Relaxed structures from a DFT study of an Al vacancy near the interface of pseudomorphic Al0.25Ga0.75N on GaN(0001)

They can include metastable forms and reference structures, such as a clean host or a free molecule. Learned potentials proposed many of the starting structures, and made any amorphous part.

A periodic cell (Al19Ga140N160, charge +2, net moment 1 μB), relaxed in r2SCAN:
319
Lattice="12.7344 0 0 0 11.0283 0 0 0 25.7721" pbc="T T T"
N -0.001 1.841 0.717
N 3.181 1.838 0.677
N 6.366 1.83 0.723
N 9.551 1.838 0.677
N 1.587 4.595 0.717
N 4.767 4.6 0.723
N 7.963 4.599 0.72
N 11.144 4.595 0.717
N -0.001 7.352 0.669
N 3.18 7.356 0.717
N 6.366 7.354 0.676
N 9.551 7.355 0.717
N 1.591 10.109 0.716
N 4.771 10.107 0.718
N 7.961 10.106 0.718
N 11.141 10.109 0.716
Ga 1.593 0.92 1.345
Ga 4.763 0.918 1.348
Ga 7.969 0.917 1.348
Ga 11.14 0.92 1.344
Ga 3.175 3.668 1.348
Ga 6.365 3.676 1.347
Ga 9.556 3.668 1.347
Ga 1.583 6.437 1.343
Ga 4.777 6.445 1.348
Ga 7.954 6.444 1.347
Ga 11.149 6.437 1.343
Ga -0.001 9.184 1.341
Ga 6.366 9.187 1.346
Ga 12.733 3.675 1.356
Ga 3.179 9.191 1.356
Ga 9.553 9.191 1.356
N 1.591 0.921 3.298
N 4.771 0.92 3.3
N 7.959 0.92 3.3
N 11.139 0.92 3.298
N 3.18 3.675 3.299
N 6.365 3.677 3.298
N 9.549 3.675 3.298
N 12.732 3.677 3.305
N 1.587 6.435 3.297
N 4.774 6.436 3.299
N 7.955 6.435 3.298
N 11.142 6.435 3.297
N 3.181 9.191 3.305
N 6.365 9.189 3.299
N 9.549 9.191 3.305
N 12.732 9.188 3.296
Ga 3.179 1.838 3.941
Ga 6.364 1.839 3.935
Ga 9.549 1.838 3.94
Ga 12.731 1.838 3.937
Ga 1.588 4.597 3.937
Ga 4.772 4.596 3.935
Ga 7.956 4.596 3.935
Ga 11.139 4.597 3.936
Ga 3.179 7.353 3.937
Ga 6.364 7.354 3.941
Ga 9.549 7.352 3.936
Ga 12.731 7.353 3.939
Ga 1.587 10.11 3.936
Ga 4.772 10.11 3.938
Ga 7.956 10.109 3.938
Ga 11.141 10.11 3.936
N -0.001 1.838 5.889
N 3.183 1.839 5.891
N 6.367 1.839 5.888
N 9.55 1.839 5.891
N 1.591 4.596 5.889
N 4.775 4.596 5.888
N 7.958 4.596 5.888
N 11.141 4.596 5.889
N -0.001 7.353 5.89
N 3.183 7.352 5.889
N 6.367 7.353 5.891
N 9.55 7.352 5.889
N 1.591 10.11 5.889
N 4.775 10.11 5.89
N 7.958 10.11 5.89
N 11.142 10.11 5.889
Ga 1.592 0.919 6.529
Ga 4.777 0.919 6.529
Ga 7.959 0.919 6.529
Ga 11.144 0.919 6.529
Ga 0.001 3.676 6.529
Ga 3.185 3.677 6.529
Ga 6.368 3.676 6.529
Ga 9.551 3.677 6.529
Ga 1.593 6.433 6.529
Ga 4.776 6.433 6.529
Ga 7.96 6.433 6.529
Ga 11.143 6.433 6.529
Ga 0.001 9.191 6.528
Ga 3.184 9.191 6.529
Ga 6.368 9.191 6.529
Ga 9.552 9.19 6.529
N 1.59 0.92 8.479
N 4.774 0.92 8.479
N 7.956 0.92 8.479
N 11.14 0.92 8.479
N 3.182 3.678 8.479
N 6.365 3.677 8.481
N 9.548 3.677 8.479
N 12.732 3.677 8.481
N 1.59 6.434 8.479
N 4.773 6.434 8.479
N 7.957 6.434 8.479
N 11.14 6.434 8.479
N 3.182 9.191 8.481
N 6.365 9.191 8.479
N 9.549 9.191 8.481
N 12.732 9.191 8.478
Ga 3.18 1.839 9.119
Ga 6.363 1.838 9.121
Ga 9.547 1.839 9.119
Ga 12.73 1.838 9.12
Ga 1.589 4.597 9.121
Ga 4.771 4.597 9.122
Ga 7.956 4.597 9.121
Ga 11.138 4.597 9.121
Ga 3.18 7.352 9.121
Ga 6.363 7.353 9.119
Ga 9.547 7.352 9.121
Ga 12.73 7.354 9.118
Ga 1.587 10.111 9.121
Ga 4.772 10.111 9.121
Ga 7.954 10.111 9.121
Ga 11.14 10.111 9.121
N -0.001 1.836 11.07
N 3.183 1.839 11.067
N 6.366 1.837 11.072
N 9.55 1.839 11.066
N 1.593 4.598 11.071
N 4.772 4.597 11.072
N 7.96 4.597 11.072
N 11.139 4.597 11.071
N -0.001 7.353 11.065
N 3.182 7.351 11.071
N 6.366 7.353 11.066
N 9.55 7.35 11.071
N 1.588 10.111 11.071
N 4.776 10.112 11.071
N 7.956 10.112 11.071
N 11.144 10.111 11.07
Ga 1.593 0.92 11.713
Ga 4.774 0.921 11.714
Ga 7.961 0.921 11.714
Ga 11.142 0.92 11.713
Ga 0 3.676 11.702
Ga 3.183 3.675 11.714
Ga 6.367 3.677 11.704
Ga 9.551 3.675 11.714
Ga 1.59 6.435 11.714
Ga 4.777 6.435 11.714
Ga 7.958 6.435 11.714
Ga 11.145 6.435 11.713
Ga 0 9.189 11.714
Ga 3.183 9.191 11.702
Ga 6.367 9.19 11.712
Ga 9.551 9.191 11.702
N -0.001 3.677 13.645
N 6.366 3.677 13.649
N 3.182 9.192 13.645
N 9.55 9.192 13.645
N 1.621 0.938 13.668
N 4.744 0.938 13.67
N 7.988 0.938 13.67
N 11.112 0.937 13.668
N 3.182 3.642 13.67
N 9.55 3.642 13.67
N 1.559 6.452 13.668
N 4.804 6.452 13.67
N 7.928 6.452 13.67
N 11.173 6.452 13.668
N -0.001 9.155 13.669
N 6.366 9.156 13.667
Al 3.181 1.838 14.271
Ga 6.366 1.839 14.286
Al 9.551 1.838 14.27
Ga 12.733 1.839 14.286
Ga 1.589 4.597 14.285
Ga 4.773 4.597 14.286
Ga 7.958 4.597 14.286
Ga 11.143 4.597 14.284
Ga 3.18 7.354 14.285
Al 6.366 7.355 14.27
Ga 9.551 7.354 14.284
Al 12.733 7.354 14.275
Ga 1.59 10.111 14.287
Ga 4.773 10.109 14.284
Ga 7.958 10.109 14.284
Ga 11.142 10.11 14.287
N 3.18 1.838 16.163
N 9.553 1.837 16.162
N -0.001 1.875 16.241
N 6.367 1.875 16.246
N 1.558 4.579 16.24
N 4.805 4.579 16.246
N 7.928 4.579 16.246
N 11.175 4.579 16.239
N -0.001 7.353 16.168
N 3.18 7.39 16.24
N 6.366 7.357 16.163
N 9.553 7.39 16.239
N 1.621 10.093 16.242
N 4.743 10.091 16.24
N 7.99 10.091 16.24
N 11.112 10.092 16.241
Ga 1.595 0.922 16.844
Ga 4.763 0.92 16.833
Ga 7.971 0.92 16.833
Ga 11.138 0.922 16.843
Al -0.001 3.676 16.838
Ga 3.176 3.667 16.833
Al 6.366 3.678 16.829
Ga 9.557 3.667 16.832
Ga 1.584 6.438 16.844
Ga 4.78 6.446 16.833
Ga 7.953 6.446 16.833
Ga 11.149 6.438 16.844
Ga -0.001 9.184 16.844
Al 3.18 9.192 16.839
Ga 6.366 9.187 16.843
Al 9.552 9.192 16.838
N -0.001 3.675 18.732
N 6.367 3.678 18.746
N 3.181 9.193 18.733
N 9.552 9.192 18.732
N 1.623 0.938 18.803
N 4.735 0.938 18.793
N 7.999 0.938 18.792
N 11.111 0.938 18.803
N 3.178 3.634 18.793
N 9.555 3.633 18.791
N 1.559 6.452 18.804
N 4.809 6.462 18.793
N 7.923 6.462 18.792
N 11.174 6.452 18.804
N -0.001 9.151 18.803
N 6.366 9.158 18.804
Ga -0.001 1.845 19.403
Al 3.179 1.838 19.399
Ga 6.367 1.841 19.358
Al 9.555 1.837 19.398
Ga 1.583 4.592 19.4
Ga 4.776 4.597 19.358
Ga 7.959 4.598 19.355
Ga 11.15 4.592 19.399
Al -0.001 7.352 19.404
Ga 3.18 7.362 19.4
Al 6.366 7.359 19.398
Ga 9.553 7.362 19.399
Ga 1.594 10.107 19.403
Ga 4.766 10.107 19.4
Ga 7.968 10.106 19.399
Ga 11.139 10.106 19.403
N 6.369 1.59 21.284
N 3.174 1.835 21.297
N 9.56 1.833 21.296
N 4.561 4.723 21.284
N 8.174 4.722 21.279
N -0.001 7.352 21.297
N 6.366 7.364 21.297
N -0.001 1.877 21.366
N 1.544 4.579 21.364
N 11.189 4.578 21.363
N 3.169 7.403 21.364
N 9.563 7.402 21.363
N 1.618 10.093 21.366
N 4.732 10.078 21.365
N 8.002 10.076 21.365
N 11.115 10.092 21.366
Ga 1.583 0.916 21.973
Ga 4.713 0.897 21.996
Ga 8.022 0.894 21.996
Ga 11.15 0.915 21.973
Ga 3.132 3.638 21.996
Ga 9.601 3.636 21.994
Al -0.001 3.67 21.974
Ga 1.579 6.438 21.971
Ga 11.153 6.437 21.97
Ga 4.78 6.503 21.995
Ga 7.951 6.501 21.994
Ga -0.001 9.18 21.971
Al 3.167 9.195 21.974
Ga 6.367 9.198 21.973
Al 9.566 9.193 21.974
N 1.624 0.94 23.931
N 4.729 0.933 23.938
N 8.002 0.933 23.937
N 11.107 0.94 23.931
N 3.172 3.632 23.937
N 9.559 3.631 23.936
N 12.732 3.674 23.867
N 1.555 6.452 23.929
N 4.806 6.467 23.937
N 7.924 6.466 23.936
N 11.177 6.452 23.929
N 3.177 9.193 23.867
N 6.366 9.152 23.931
N 9.554 9.192 23.867
N 12.733 9.15 23.929
N 6.362 3.675 24.133
Ga 6.366 1.784 24.542
Ga 12.733 1.841 24.537
Ga 1.574 4.597 24.54
Ga 4.726 4.623 24.541
Ga 8.002 4.622 24.538
Ga 11.157 4.597 24.539
Ga 3.169 7.366 24.54
Ga 9.562 7.365 24.539
Al 12.733 7.354 24.541
Ga 1.589 10.109 24.536
Ga 4.764 10.095 24.541
Ga 7.967 10.095 24.541
Ga 11.142 10.108 24.536
Al 3.175 1.835 24.557
Al 9.556 1.835 24.556
Al 6.366 7.358 24.556

A periodic cell (Al19Ga140N160, charge +1), relaxed in r2SCAN:
319
Lattice="12.7344 0 0 0 11.0283 0 0 0 25.7721" pbc="T T T"
N 0.001 1.839 0.718
N 3.183 1.836 0.672
N 6.369 1.83 0.722
N 9.554 1.837 0.675
N 1.59 4.594 0.715
N 4.774 4.596 0.716
N 7.968 4.599 0.724
N 11.149 4.595 0.717
N 0.003 7.352 0.668
N 3.183 7.354 0.714
N 6.37 7.354 0.672
N 9.557 7.356 0.717
N 1.594 10.108 0.716
N 4.773 10.105 0.716
N 7.964 10.105 0.717
N 11.144 10.109 0.717
Ga 1.595 0.919 1.344
Ga 4.765 0.916 1.34
Ga 7.971 0.917 1.341
Ga 11.142 0.919 1.345
Ga 3.179 3.667 1.338
Ga 6.37 3.676 1.337
Ga 9.561 3.668 1.342
Ga 1.587 6.436 1.342
Ga 4.781 6.442 1.338
Ga 7.959 6.445 1.341
Ga 11.152 6.437 1.343
Ga 0.001 9.182 1.343
Ga 6.368 9.187 1.343
Ga 0.002 3.675 1.355
Ga 3.182 9.189 1.354
Ga 9.556 9.191 1.355
N 1.594 0.92 3.297
N 4.774 0.92 3.295
N 7.96 0.92 3.296
N 11.141 0.92 3.298
N 0.001 3.676 3.304
N 3.185 3.674 3.293
N 6.368 3.676 3.294
N 9.551 3.675 3.296
N 1.59 6.434 3.295
N 4.777 6.433 3.293
N 7.958 6.434 3.296
N 11.146 6.435 3.296
N 0 9.188 3.296
N 3.183 9.19 3.303
N 6.367 9.188 3.296
N 9.551 9.19 3.304
Ga 0.001 1.837 3.936
Ga 3.183 1.837 3.937
Ga 6.367 1.838 3.933
Ga 9.552 1.838 3.938
Ga 1.592 4.597 3.934
Ga 4.776 4.595 3.932
Ga 7.96 4.595 3.933
Ga 11.144 4.598 3.935
Ga 0.001 7.353 3.939
Ga 3.182 7.351 3.934
Ga 6.368 7.352 3.937
Ga 9.554 7.352 3.935
Ga 1.591 10.109 3.936
Ga 4.776 10.107 3.935
Ga 7.959 10.107 3.935
Ga 11.145 10.109 3.936
N 0 1.838 5.889
N 3.184 1.839 5.888
N 6.367 1.839 5.886
N 9.55 1.839 5.889
N 1.593 4.595 5.887
N 4.776 4.595 5.885
N 7.958 4.595 5.886
N 11.142 4.595 5.888
N 0 7.352 5.89
N 3.184 7.352 5.887
N 6.367 7.352 5.888
N 9.55 7.352 5.888
N 1.591 10.11 5.888
N 4.775 10.11 5.887
N 7.958 10.11 5.888
N 11.143 10.11 5.889
Ga 1.59 0.918 6.526
Ga 4.775 0.919 6.526
Ga 7.957 0.919 6.526
Ga 11.143 0.918 6.527
Ga -0.001 3.676 6.526
Ga 3.183 3.677 6.526
Ga 6.367 3.676 6.527
Ga 9.55 3.677 6.527
Ga 1.592 6.433 6.526
Ga 4.774 6.433 6.526
Ga 7.959 6.433 6.526
Ga 11.142 6.433 6.527
Ga -0.001 9.191 6.527
Ga 3.183 9.19 6.526
Ga 6.366 9.191 6.526
Ga 9.55 9.191 6.527
N 1.59 0.92 8.478
N 4.774 0.92 8.478
N 7.957 0.92 8.478
N 11.14 0.92 8.479
N 3.182 3.677 8.478
N 6.365 3.677 8.48
N 9.549 3.677 8.478
N 12.732 3.677 8.481
N 1.59 6.434 8.479
N 4.774 6.433 8.478
N 7.957 6.434 8.478
N 11.14 6.434 8.479
N 3.182 9.191 8.48
N 6.365 9.191 8.478
N 9.549 9.191 8.481
N 12.732 9.191 8.479
Ga 3.182 1.839 9.116
Ga 6.365 1.838 9.118
Ga 9.549 1.839 9.116
Ga 12.732 1.838 9.117
Ga 1.591 4.597 9.118
Ga 4.772 4.597 9.118
Ga 7.958 4.597 9.118
Ga 11.14 4.597 9.118
Ga 3.182 7.352 9.118
Ga 6.365 7.353 9.115
Ga 9.549 7.352 9.118
Ga 12.733 7.353 9.116
Ga 1.589 10.11 9.118
Ga 4.774 10.11 9.117
Ga 7.956 10.111 9.117
Ga 11.142 10.111 9.118
N 3.181 1.839 11.066
N 6.365 1.837 11.072
N 9.548 1.839 11.067
N 12.731 1.837 11.071
N 1.591 4.598 11.072
N 4.771 4.598 11.072
N 7.959 4.598 11.072
N 11.138 4.598 11.072
N 3.181 7.351 11.072
N 6.365 7.354 11.066
N 9.548 7.351 11.072
N 12.732 7.353 11.067
N 1.587 10.111 11.071
N 4.775 10.112 11.071
N 7.954 10.112 11.072
N 11.142 10.112 11.072
Ga 1.59 0.921 11.71
Ga 4.771 0.921 11.71
Ga 7.957 0.921 11.711
Ga 11.138 0.921 11.711
Ga 3.18 3.676 11.71
Ga 6.364 3.678 11.699
Ga 9.548 3.676 11.711
Ga 12.731 3.677 11.7
Ga 1.587 6.435 11.711
Ga 4.774 6.436 11.711
Ga 7.955 6.436 11.71
Ga 11.141 6.435 11.711
Ga 3.18 9.191 11.7
Ga 6.364 9.19 11.71
Ga 9.548 9.191 11.7
Ga 12.732 9.189 11.711
N 6.363 3.678 13.646
N 12.73 3.677 13.647
N 3.18 9.192 13.646
N 9.547 9.192 13.648
N 1.618 0.938 13.668
N 4.741 0.938 13.669
N 7.986 0.939 13.67
N 11.108 0.938 13.67
N 3.179 3.642 13.67
N 9.547 3.642 13.67
N 1.557 6.453 13.67
N 4.803 6.453 13.67
N 7.925 6.453 13.67
N 11.17 6.453 13.671
N 6.364 9.157 13.669
N 12.73 9.156 13.671
Al 3.179 1.839 14.27
Ga 6.363 1.84 14.284
Al 9.547 1.84 14.271
Ga 12.731 1.839 14.286
Ga 1.587 4.597 14.284
Ga 4.772 4.597 14.284
Ga 7.955 4.597 14.284
Ga 11.139 4.597 14.285
Ga 3.179 7.354 14.285
Al 6.364 7.355 14.271
Ga 9.547 7.354 14.286
Al 12.731 7.354 14.274
Ga 1.588 10.11 14.286
Ga 4.772 10.11 14.285
Ga 7.955 10.111 14.286
Ga 11.139 10.111 14.287
N 3.177 1.838 16.162
N 9.548 1.84 16.166
N 6.363 1.877 16.243
N 12.73 1.875 16.242
N 1.555 4.579 16.242
N 4.802 4.579 16.243
N 7.923 4.58 16.243
N 11.168 4.579 16.243
N 3.179 7.39 16.242
N 6.365 7.357 16.165
N 9.548 7.39 16.244
N 12.731 7.353 16.17
N 1.619 10.092 16.243
N 4.741 10.092 16.242
N 7.986 10.094 16.244
N 11.108 10.093 16.244
Ga 1.593 0.923 16.844
Ga 4.762 0.925 16.84
Ga 7.961 0.926 16.842
Ga 11.133 0.924 16.846
Ga 3.177 3.667 16.838
Al 6.362 3.679 16.837
Ga 9.546 3.67 16.842
Al 12.729 3.676 16.84
Ga 1.582 6.437 16.846
Ga 4.779 6.441 16.84
Ga 7.949 6.44 16.843
Ga 11.145 6.438 16.847
Al 3.179 9.192 16.841
Ga 6.363 9.187 16.847
Al 9.547 9.193 16.843
Ga 12.73 9.184 16.846
N 6.359 3.679 18.742
N 12.727 3.676 18.734
N 3.18 9.191 18.735
N 9.547 9.194 18.736
N 1.616 0.935 18.804
N 4.73 0.94 18.795
N 7.991 0.943 18.799
N 11.105 0.938 18.805
N 3.172 3.632 18.792
N 9.547 3.636 18.799
N 1.557 6.452 18.806
N 4.809 6.461 18.794
N 7.92 6.459 18.799
N 11.171 6.452 18.807
N 6.364 9.16 18.807
N 12.73 9.151 18.805
Al 3.174 1.836 19.402
Al 9.549 1.84 19.408
Ga 12.729 1.844 19.406
Ga 6.358 1.852 19.415
Ga 1.582 4.59 19.403
Ga 4.772 4.593 19.408
Ga 7.942 4.593 19.419
Ga 11.141 4.592 19.406
Ga 3.184 7.357 19.406
Al 6.365 7.359 19.405
Ga 9.546 7.361 19.409
Al 12.731 7.352 19.406
Ga 1.592 10.104 19.407
Ga 4.765 10.112 19.407
Ga 7.962 10.114 19.41
Ga 11.135 10.107 19.407
N 6.358 1.646 21.308
N 3.17 1.832 21.298
N 9.556 1.838 21.303
N 4.592 4.694 21.299
N 8.133 4.699 21.313
N 0.001 7.352 21.299
N 6.372 7.363 21.301
N 12.731 1.871 21.368
N 1.531 4.576 21.364
N 11.193 4.58 21.367
N 3.175 7.398 21.366
N 9.572 7.417 21.368
N 1.618 10.089 21.368
N 4.729 10.072 21.368
N 8.001 10.083 21.37
N 11.117 10.095 21.368
Ga 1.589 0.917 21.974
Ga 4.747 0.919 21.984
Ga 7.979 0.93 21.987
Ga 11.139 0.921 21.975
Ga 3.171 3.652 21.982
Ga 9.555 3.654 21.99
Al 12.731 3.659 21.984
Ga 1.585 6.433 21.97
Ga 11.151 6.437 21.973
Ga 4.796 6.452 21.983
Ga 7.959 6.461 21.984
Al 3.171 9.194 21.982
Ga 6.369 9.195 21.973
Al 9.565 9.203 21.982
Ga 12.733 9.182 21.974
N 1.625 0.937 23.931
N 4.733 0.931 23.936
N 8.003 0.933 23.939
N 11.11 0.939 23.933
N 3.175 3.632 23.933
N 9.565 3.633 23.94
N 0.001 3.671 23.872
N 1.558 6.451 23.928
N 4.811 6.463 23.935
N 7.933 6.466 23.937
N 11.181 6.452 23.93
N 0 9.149 23.931
N 3.179 9.19 23.871
N 6.368 9.153 23.931
N 9.557 9.194 23.872
N 6.377 3.675 24.091
Ga 0 1.839 24.539
Al 3.179 1.834 24.547
Ga 6.368 1.819 24.514
Ga 1.584 4.594 24.536
Ga 4.764 4.602 24.505
Ga 7.979 4.606 24.516
Ga 11.156 4.595 24.539
Al 0.002 7.352 24.542
Ga 3.179 7.358 24.535
Al 6.37 7.356 24.546
Ga 9.561 7.363 24.538
Ga 1.593 10.107 24.538
Ga 4.769 10.1 24.537
Ga 7.967 10.101 24.538
Ga 11.144 10.109 24.539
Al 9.556 1.836 24.551

A periodic cell (Al19Ga140N160, charge -1, net moment 2 μB), relaxed in r2SCAN:
319
Lattice="12.7344 0 0 0 11.0283 0 0 0 25.7721" pbc="T T T"
N 0 1.84 0.719
N 3.18 1.837 0.676
N 6.365 1.828 0.712
N 9.552 1.838 0.672
N 1.588 4.594 0.719
N 4.765 4.601 0.719
N 7.967 4.601 0.711
N 11.148 4.595 0.716
N 0.001 7.352 0.67
N 3.181 7.354 0.718
N 6.367 7.354 0.673
N 9.555 7.357 0.717
N 1.592 10.108 0.719
N 4.771 10.104 0.717
N 7.962 10.105 0.716
N 11.143 10.11 0.719
Ga 1.595 0.921 1.339
Ga 4.77 0.919 1.333
Ga 7.964 0.92 1.33
Ga 11.136 0.923 1.337
Ga 3.18 3.669 1.338
Ga 6.369 3.675 1.32
Ga 9.552 3.671 1.33
Ga 12.732 3.676 1.349
Ga 1.585 6.435 1.337
Ga 4.78 6.44 1.337
Ga 7.957 6.438 1.331
Ga 11.148 6.436 1.334
Ga -0.001 9.184 1.337
Ga 3.182 9.19 1.349
Ga 6.368 9.185 1.335
Ga 9.552 9.191 1.347
N 1.592 0.919 3.298
N 4.772 0.919 3.295
N 7.961 0.92 3.293
N 11.14 0.92 3.297
N -0.001 3.676 3.304
N 3.182 3.673 3.297
N 6.366 3.676 3.288
N 9.551 3.674 3.293
N 1.589 6.434 3.297
N 4.777 6.436 3.296
N 7.957 6.436 3.294
N 11.145 6.434 3.296
N -0.001 9.187 3.297
N 3.182 9.19 3.305
N 6.367 9.189 3.296
N 9.551 9.191 3.303
Ga -0.001 1.837 3.93
Ga 3.183 1.837 3.933
Ga 6.367 1.84 3.921
Ga 9.55 1.839 3.93
Ga 1.592 4.595 3.93
Ga 4.777 4.594 3.923
Ga 7.957 4.595 3.921
Ga 11.141 4.596 3.928
Ga -0.001 7.352 3.934
Ga 3.183 7.351 3.93
Ga 6.368 7.353 3.931
Ga 9.55 7.351 3.928
Ga 1.59 10.109 3.931
Ga 4.776 10.11 3.929
Ga 7.958 10.111 3.928
Ga 11.143 10.11 3.929
N -0.001 1.838 5.888
N 3.183 1.838 5.889
N 6.366 1.839 5.882
N 9.55 1.838 5.887
N 1.591 4.596 5.888
N 4.775 4.595 5.883
N 7.958 4.595 5.882
N 11.142 4.596 5.886
N -0.001 7.352 5.889
N 3.183 7.352 5.887
N 6.367 7.352 5.888
N 9.55 7.352 5.886
N 1.591 10.109 5.888
N 4.775 10.11 5.886
N 7.958 10.11 5.886
N 11.142 10.11 5.887
Ga 1.591 0.919 6.523
Ga 4.776 0.919 6.521
Ga 7.957 0.92 6.52
Ga 11.142 0.919 6.522
Ga -0.001 3.676 6.523
Ga 3.184 3.677 6.521
Ga 6.367 3.676 6.519
Ga 9.549 3.677 6.52
Ga 1.591 6.433 6.523
Ga 4.775 6.432 6.521
Ga 7.959 6.432 6.52
Ga 11.141 6.433 6.522
Ga -0.001 9.191 6.523
Ga 3.183 9.19 6.523
Ga 6.367 9.191 6.521
Ga 9.55 9.19 6.521
N 1.591 0.919 8.477
N 4.775 0.919 8.475
N 7.957 0.919 8.475
N 11.142 0.919 8.477
N -0.001 3.677 8.479
N 3.183 3.677 8.476
N 6.366 3.677 8.476
N 9.55 3.677 8.475
N 1.591 6.433 8.478
N 4.774 6.433 8.476
N 7.958 6.433 8.475
N 11.141 6.434 8.477
N -0.001 9.191 8.477
N 3.182 9.191 8.479
N 6.366 9.191 8.476
N 9.55 9.191 8.478
Ga -0.001 1.837 9.116
Ga 3.183 1.839 9.113
Ga 6.366 1.837 9.114
Ga 9.549 1.839 9.112
Ga 1.592 4.596 9.116
Ga 4.774 4.596 9.115
Ga 7.959 4.596 9.114
Ga 11.14 4.596 9.116
Ga -0.001 7.353 9.114
Ga 3.183 7.351 9.116
Ga 6.366 7.352 9.113
Ga 9.55 7.351 9.115
Ga 1.59 10.11 9.117
Ga 4.776 10.111 9.115
Ga 7.957 10.111 9.115
Ga 11.143 10.11 9.116
N -0.001 1.836 11.069
N 3.183 1.839 11.064
N 6.366 1.836 11.067
N 9.55 1.839 11.063
N 1.593 4.597 11.07
N 4.772 4.597 11.068
N 7.96 4.597 11.067
N 11.139 4.597 11.069
N 3.183 7.35 11.07
N -0.001 7.353 11.065
N 6.366 7.353 11.063
N 9.55 7.35 11.069
N 1.588 10.111 11.07
N 4.777 10.111 11.068
N 7.956 10.111 11.068
N 11.144 10.111 11.069
Ga 1.592 0.92 11.712
Ga 4.773 0.92 11.712
Ga 7.959 0.921 11.712
Ga 11.139 0.92 11.712
Ga 3.183 3.675 11.713
Ga 6.366 3.677 11.7
Ga 9.549 3.675 11.712
Ga 12.733 3.677 11.701
Ga 1.589 6.435 11.713
Ga 4.776 6.434 11.713
Ga 7.956 6.435 11.712
Ga 11.143 6.435 11.713
Ga 3.183 9.191 11.701
Ga 6.366 9.189 11.711
Ga 9.549 9.191 11.701
Ga 12.733 9.189 11.714
N 6.366 3.677 13.642
N 12.732 3.676 13.644
N 3.182 9.191 13.644
N 9.549 9.191 13.644
N 1.621 0.937 13.667
N 4.743 0.938 13.666
N 7.989 0.938 13.665
N 11.11 0.937 13.667
N 3.183 3.641 13.668
N 9.549 3.641 13.666
N 1.559 6.452 13.668
N 4.805 6.452 13.668
N 7.927 6.452 13.666
N 11.172 6.452 13.668
N 6.366 9.156 13.665
N 12.732 9.155 13.669
Al 3.182 1.838 14.276
Ga 6.366 1.84 14.292
Al 9.549 1.839 14.277
Ga 12.732 1.839 14.292
Ga 1.59 4.595 14.291
Ga 4.777 4.595 14.293
Ga 7.957 4.596 14.293
Ga 11.14 4.596 14.293
Ga 3.182 7.353 14.291
Al 6.367 7.354 14.276
Ga 9.549 7.354 14.293
Al 12.732 7.352 14.28
Ga 1.591 10.11 14.292
Ga 4.775 10.11 14.292
Ga 7.958 10.111 14.292
Ga 11.14 10.11 14.293
N 3.18 1.837 16.162
N 9.55 1.839 16.162
N 6.366 1.875 16.238
N 12.732 1.874 16.242
N 1.558 4.578 16.241
N 4.807 4.577 16.243
N 7.926 4.579 16.239
N 11.172 4.579 16.241
N 3.181 7.389 16.241
N 6.367 7.357 16.162
N 9.551 7.39 16.241
N 12.733 7.352 16.169
N 1.621 10.091 16.243
N 4.743 10.092 16.24
N 7.988 10.093 16.24
N 11.11 10.092 16.243
Ga 3.182 3.666 16.85
Al 3.184 9.192 16.85
Ga 1.597 0.924 16.854
Ga 4.769 0.925 16.858
Ga 7.963 0.926 16.86
Ga 11.131 0.925 16.856
Al 6.371 3.675 16.857
Ga 9.546 3.669 16.86
Al 12.73 3.677 16.85
Ga 1.585 6.436 16.856
Ga 4.784 6.441 16.85
Ga 7.95 6.437 16.859
Ga 11.145 6.436 16.859
Ga 6.367 9.186 16.858
Al 9.547 9.191 16.852
Ga 12.731 9.183 16.855
N 6.371 3.676 18.741
N 12.732 3.676 18.736
N 3.181 9.189 18.736
N 9.55 9.194 18.736
N 1.619 0.936 18.806
N 4.732 0.939 18.796
N 7.995 0.944 18.798
N 11.109 0.938 18.807
N 3.18 3.632 18.797
N 9.55 3.635 18.798
N 1.559 6.449 18.809
N 4.811 6.46 18.797
N 7.921 6.463 18.796
N 11.173 6.451 18.809
N 12.732 9.149 18.808
N 6.365 9.162 18.808
Al 3.184 1.834 19.411
Al 9.544 1.843 19.416
Ga 12.731 1.845 19.416
Ga 1.587 4.585 19.415
Ga 4.8 4.583 19.394
Ga 11.137 4.587 19.425
Al 12.731 7.348 19.415
Ga 3.188 7.357 19.415
Al 6.372 7.359 19.413
Ga 9.543 7.36 19.425
Ga 1.597 10.103 19.414
Ga 4.768 10.116 19.424
Ga 7.965 10.12 19.425
Ga 11.132 10.107 19.416
Ga 6.364 1.855 19.473
Ga 7.944 4.593 19.474
N 6.347 1.692 21.342
N 3.17 1.822 21.301
N 9.555 1.839 21.303
N 4.573 4.712 21.295
N 8.081 4.689 21.341
N 0.004 7.35 21.303
N 6.375 7.369 21.302
N 0.001 1.872 21.373
N 1.549 4.568 21.372
N 11.202 4.572 21.375
N 3.17 7.393 21.373
N 9.581 7.425 21.374
N 1.617 10.086 21.372
N 4.717 10.056 21.374
N 8.012 10.077 21.376
N 11.12 10.101 21.373
Ga 1.592 0.914 21.974
Ga 4.777 0.914 21.968
Ga 7.944 0.945 21.966
Ga 11.128 0.932 21.973
Ga 3.161 3.63 21.988
Ga 9.523 3.68 21.966
Al 12.731 3.669 21.977
Ga 1.585 6.427 21.971
Ga 7.967 6.439 21.966
Ga 11.143 6.429 21.964
Ga 4.803 6.48 21.986
Al 3.172 9.185 21.977
Ga 6.373 9.201 21.964
Al 9.563 9.201 21.977
Ga 12.73 9.179 21.972
N 1.623 0.936 23.936
N 4.725 0.924 23.939
N 8.003 0.932 23.937
N 11.109 0.941 23.937
N 3.173 3.628 23.939
N 9.564 3.633 23.937
N 0.003 3.671 23.874
N 1.556 6.448 23.934
N 4.809 6.467 23.938
N 7.932 6.475 23.938
N 11.18 6.452 23.932
N -0.001 9.148 23.935
N 3.174 9.187 23.874
N 6.367 9.153 23.933
N 9.559 9.196 23.875
N 6.363 3.679 24.12
Al 3.184 1.829 24.546
Ga 6.365 1.803 24.499
Al 9.549 1.84 24.538
Ga 12.733 1.84 24.533
Ga 1.581 4.59 24.534
Ga 4.745 4.613 24.519
Ga 7.989 4.616 24.497
Ga 11.148 4.591 24.526
Al 12.733 7.35 24.538
Ga 3.177 7.359 24.533
Al 6.375 7.358 24.541
Ga 9.558 7.363 24.527
Ga 1.592 10.106 24.533
Ga 4.768 10.1 24.528
Ga 7.967 10.107 24.526
Ga 11.141 10.111 24.532
